HSE06 run on AcCuTeO6 (P312), (11-20)-oriented surface, 7.8 Å thick film (remark: doubtful) finished: E_vac − E_F = 6.28 eV
mBEEF run on Pt2Te (P6_3/mmc), (0001)-oriented surface, 13.0 Å thick film finished: DOS near E_F (about ±0.2 eV) = 0.358 states/eV per atom
GGA-PBEsol run on Sr4Cd2BiSb3 (Cm) finished: hole effective mass (harmonic mean over directions) = 0.141 m0, enthalpy of mixing ΔH_mix from the Cmc21 end members Sr2CdSb2 and Sr2CdBi2 = 0.950 meV atom⁻¹
HSE06 run on InAl4PAs4 (Imm2), neutral P-on-In antisite, 50-atom cell finished: calculated width of the largest electronic gap close to E_F = 0.985 eV, calculated energy gap between occupied and unoccupied states = 0.666 eV
GGA-PBEsol run on AgIn, (100) film, about 13 Å thick (on the ordered crystal's own axes), with Al for the outermost In finished: E_vac − E_F = 4.37 eV
SG4 run on Sc8PdCu2 (C2/m), (110)-oriented surface, 13.4 Å thick film finished: DOS near E_F (about ±0.2 eV) = 1.313 states/eV per atom
GGA-PBEsol run on CoAuCu4Sn6 (P-3m1), (10-10)-oriented surface, 7.1 Å thick film finished: E_vac − E_F = 4.25 eV
HLE16 run on Hf3SnS8 (P2/m), sheet, 1-layer finished: calculated E_g (direct) = 1.825 eV